{"formula": "orthorhombic CdSeO4", "sg": "Cmcm", "xc": "CHGNet 0.3.0 (machine-learned potential)", "lowest optical-branch frequency at the BZ center (negative for an imaginary mode) [cm^-1]": -38.96}
{"formula": "ZnSnO3", "sg": "C2/m", "xc": "DFT-r2SCAN", "lowest optical-branch frequency at the BZ center (negative for an imaginary mode) [cm^-1]": 77.30}
{"formula": "Ge3C", "sg": "P2/m", "xc": "DFT-r2SCAN", "lowest optical-branch frequency at the BZ center (negative for an imaginary mode) [cm^-1]": 62.37}
{"formula": "hexagonal LuPbAsI2", "sg": "P-6m2", "xc": "rVV10", "lowest optical-branch frequency at the BZ center (negative for an imaginary mode) [cm^-1]": -65.32}